Simulation summary

PBEsol on HSE06 geometries gives the model's 3 C atoms bonded to three Si and one C in the 4H-SiC in a stack of model 4 of a 4H-SiC slab with SiO2-covered polar surfaces (remark: atoms' shifts narrowly missed their lab check; one small model of the interface) a mean initial-state C 1s binding-energy shift (relative to the mean line inside the 4H-SiC) of 0.55 eV, a lowest initial-state C 1s binding-energy shift (relative to the mean line inside the 4H-SiC) of 0.47 eV and a highest initial-state C 1s binding-energy shift (relative to the mean line inside the 4H-SiC) of 0.60 eV.